At the DFT (PBEsol) level, Ni<sub>2</sub>AgAl<sub>4</sub> (space group I4mm, No. 107) shows a volume per atom of 13.7 Å3/atom.
According to DFT (r2SCAN), Ti<sub>5</sub>Si (space group R32, No. 155) (at p = 5 GPa) has a theoretical energy band gap of 0.00 eV.
At the hybrid DFT (HSE06) level, HfNi7 (space group P-6m2) (remark: doubtful: the cell isn't fully relaxed) shows an average DOS within approximately ±0.2 eV of the Fermi level of 0.348 states/eV per atom, a spin polarization near the Fermi level of -38.14 % and a highest spin magnetic moment among all atomic sites of 1.143 Bohr magnetons.
At the DFT (PBEsol) level, YPd<sub>2</sub>Ge<sub>2</sub> (space group P4/nmm, No. 129) shows an elastic stiffness constant C<sub>33</sub> of 154.9 GPa, an elastic stiffness constant C<sub>44</sub> of 43.15 GPa, a Poisson's ratio from the Hill-averaged bulk and shear moduli of 0.393, a longitudinal wave velocity of the polycrystalline aggregate of 4.503 km/s, a v<sub>t</sub> (polycrystal) of 1.891 km/s and a Debye characteristic temperature from elastic data of 243.2 K.
According to PET-OMat-S (machine-learned potential), CrV<sub>2</sub>CN<sub>2</sub> (space group I4/mmm, No. 139) (remark: not the ground state) has a shear modulus (VRH average) of 136.9 GPa, a VRH Young's modulus of 350.3 GPa, an elastic stiffness constant C<sub>11</sub> of 487.0 GPa, an elastic stiffness constant C<sub>12</sub> of 246.9 GPa, an elastic stiffness constant C<sub>13</sub> of 143.6 GPa and an elastic stiffness constant C<sub>33</sub> of 384.1 GPa.
According to HISS, KIBr (space group Cm) has a theoretical energy band gap of 2.02 eV.
According to hybrid DFT (HSE06), Ag<sub>2</sub>CdGeTe<sub>3</sub>S (space group P1, No. 1) (P1-ordered, unlike-pair fraction 67%) has a cell parameter a of 6.261 Å, a b-axis length of 6.327 Å, a cell length c of 7.412 Å, a density of 5.659 g/cm³ and a mean distance to the closest neighbouring atom of 2.512 Å.
According to PET-OMAD-S (machine-learned potential), In5P2Bi2Sb (space group C2) (+0.75% biaxial strain in the (001) plane) has a volume per atom of 31.8 Å3/atom.
At the r2SCAN+SOC level, BaIrO<sub>2</sub> (space group Cmcm, No. 63) shows a volume per atom of 17.3 Å3/atom.
At the DFT (PBEsol) level, InGaP<sub>2</sub> (space group P3m1, No. 156) (-3% isotropic strain within the (0001) plane) shows a hole effective mass (harmonic mean over directions) of 0.245 mₑ, a ΔE vs. the undeformed cell of 21.71 meV atom⁻¹ and an average in-plane normal stress (+ tensile, − compressive) of -5.250 GPa.
At the PET-OMat-S (machine-learned potential) level, NbPt6Zn (space group Cmmm) shows a v<sub>t</sub> (polycrystal) of 2.198 km/s and a Debye characteristic temperature from elastic data of 293.6 K.
At the revTPSS level, In<sub>2</sub>GaPAs<sub>2</sub> (space group I-4m2, No. 119) shows a theoretical min. direct gap of 0.180 eV.
At the DFT (PBEsol) level, CrNi<sub>6</sub>Sb (space group P4/mmm, No. 123) (under uniaxial strain of -0.8% in the [110] direction) shows an average DOS within approximately ±0.2 eV of the Fermi level of 0.999 states/eV per atom, a spin polarization near the Fermi level of 51.14 %, a highest spin magnetic moment among all atomic sites of 1.933 Bohr magnetons, a ΔE vs. the undeformed cell of 0.564 meV atom⁻¹ and a uniaxial stress σ (positive in tension) of -2.057 GPa.
According to N12, Ba<sub>2</sub>MnZn<sub>2</sub>As<sub>2</sub>O<sub>2</sub> (space group I4/mmm, No. 139) ((001)-layered antiferromagnetic order) has an average DOS within approximately ±0.4 eV of the Fermi level of 0.323 states/eV per atom and a highest spin magnetic moment among all atomic sites of 3.903 Bohr magnetons.
According to DFT (r2SCAN), Pb<sub>2</sub>CdSeTe<sub>2</sub> (space group I4/mmm, No. 139) has a heat of formation of -0.49 eV atom⁻¹.
According to DFT (r2SCAN), Zr<sub>3</sub>Pd<sub>2</sub>Cu (space group Cmmm, No. 65) (at the lattice parameters of Zr<sub>3</sub>Co<sub>2</sub>Cu) has a theoretical energy band gap of 0.00 eV.